Computed values

According to r²SCAN+rVV10, one Re atom on free-standing pristine monolayer InSe (at the transition state for passing through) (remark: the spin state depends on the k-mesh) has a Hirshfeld moment of Re of 4.98 μB and a net spin moment of 5 μB.